{"formula": "Hf2NiZnN", "sg": "#129", "case": "(100) surface plane, thickness t = 11.9 Å", "xc": "r2SCAN", "mean distance to the closest neighbouring atom [Å]": 2.311, "distance between the top and bottom atomic planes of the slab [Å]": 11.09, "shortest interatomic distance [Å]": 2.047}